{"formula": "the gas-phase reaction CH3C(CH2)NC(CH3)NC(CH3)CH3 → CH3C(CH2)NCCH3 + CH3C(CH3)N", "xc": "rev-vdW-DF2//PBE0-D3(BJ)", "remark": "not checked against measurements", "ΔH_r(T = 298 K) [kJ mol⁻¹]": 323.7}
{"formula": "a-HfO2 with an OH site density of 6.7 sites/nm²", "case": "reaction O-H* + MoCl5 → O-MoCl4* + HCl at a full inhibitor layer of acetylacetone (enol) (bound by Hacac + OH* → C5H7O2* + H2O; 3.3 per nm²), less one molecule per cell,, 1.19 nm² of surface per supercell", "xc": "r2SCAN+rVV10", "remark": "one patch of a glass that a learned potential made", "partial charge of the reacting O atom at the transition state from Bader analysis [e]": -1.02, "partial charge of the reacting H atom at the transition state from Bader analysis [e]": 0.58, "partial charge of the reacting Mo atom at the transition state from Bader analysis [e]": 2.20, "partial charge of the reacting Cl atom at the transition state from Bader analysis [e]": -0.65}
{"formula": "one Pd atom on free-standing pristine graphene, at 4% biaxial tension", "xc": "r2SCAN+rVV10", "remark": "not checked against measurements", "barrier to cross the sheet from its landing position [eV]": 9.32}
{"formula": "CH2CHCCH* on Co/Si-terminated CoSi2(110)", "xc": "optB88-vdW//rev-vdW-DF2", "remark": "the same calculation in rev-vdW-DF2 missed its lab check", "ΔE_ads (negative for stable adsorption) [eV]": -2.73, "ΔE_form (ref. CH4(g) and H2(g)) [eV]": 4.07}
{"formula": "Ni diffusion along the Σ7 (321)[-111] symmetric tilt grain boundary in bcc W", "xc": "r2SCAN meta-GGA", "remark": "this method missed its lab check", "ΔE_sub of Ni relative to the most stable Ni state there [eV]": 0.00, "E(Ni interstitial or interstitialcy) − E(most stable Ni state there) [eV]": 0.33}
{"formula": "non-crystalline Ga2O3", "case": "O atom (bonded to 3 Ga; 3.49 Å from the defect) at interstitial H (charge -1; as a hydroxyl; nearest metals Ga at 2.2 Å, Ga at 2.7 Å, Ga at 3.0 Å, Ga at 3.2 Å and Ga at 3.3 Å)", "xc": "LAK on r2SCAN geometries", "remark": "such values missed their lab check; a learned potential made the glass; metals trap two of the electrons, and in HSE06 such forms are almost never as stable as charge +1; includes a lasting rearrangement of the glass", "¹⁷O quadrupolar coupling constant C_Q [MHz]": 6.45}
{"formula": "the reaction CHCHCC* → C2H2* + C2* on Al/Rh-terminated RhAl(110)", "xc": "rev-vdW-DF2", "transition-state C–C bond length for the bond being broken [Å]": 1.95, "imaginary frequency of the transition state (magnitude, rigid slab) [1/cm]": 326, "net adsorbate charge at the transition state from Bader analysis [e]": -2.37, "ZPE correction to the forward barrier [eV]": -0.07}
{"formula": "F-43m InP with [Be_In] = 1.2×10²¹ cm⁻³ (6.25% of In sites)", "case": "regular array of uncharged dopant atoms, r2SCAN+rVV10-optimized cell of the undoped host, spin-orbit effects omitted", "xc": "LAK on r2SCAN geometries", "remark": "the same calculation in HSE06 missed its lab check", "calculated shift in band-gap energy when the undoped host is given as many holes, balanced by a uniform negative background charge [eV]": 0.018, "shift of the absorption edge to higher energy in the dopant-free host with the same number of holes in jellium [eV]": 0.477, "hole optical mass in the jellium-doped pure host at equal carrier density [m_e]": 0.581, "unscreened free-carrier plasma energy of the dopant-free host under p-type jellium doping to the same carrier concentration [eV]": 1.71}